orthorhombic Ta2WC2 [Immm, orthorhombic] was studied in r2SCAN, where its formation energy equals -0.4 eV/atom.

Within r2SCAN, tetragonal V2Sb [I4/mmm, tetragonal] is found to have a formation energy of -0.1 eV/atom.

tetragonal LiMg4InO6 [P4/nmm, tetragonal] was studied in r2SCAN+rVV10, where its formation energy equals -2.7 eV/atom.

cubic Sc2RhIn [Fm-3m, cubic] was studied in r2SCAN, where its formation energy equals -0.7 eV/atom.

triclinic KMnSiO2F4 [P-1, triclinic] was studied in r2SCAN+U, where its formation energy equals -3.0 eV/atom.

Within PBEsol, orthorhombic Hg3Pd2Ir3Te6 [Cmcm, orthorhombic] is found to have a formation energy of -0.2 eV/atom.

triclinic Os2Ga5Si [P1, triclinic] (without spin polarization) was studied in r2SCAN, where its formation energy equals -0.2 eV/atom.

monoclinic CoRuP2 [P2_1, monoclinic] was studied in r2SCAN, where its formation energy equals -0.6 eV/atom.

Within r2SCAN, monoclinic WRe [P2_1/m, monoclinic] is found to have a formation energy of 0.0 eV/atom.

Within r2SCAN, orthorhombic Zn3Ti2O7 [Cmc2_1, orthorhombic] is found to have a formation energy of -2.4 eV/atom.

Within r2SCAN, monoclinic Nb8SnC6As4 [P2/m, monoclinic] is found to have a formation energy of -0.5 eV/atom.

monoclinic K3PtO4 [P2/c, monoclinic] was studied in r2SCAN, where its formation energy equals -1.2 eV/atom.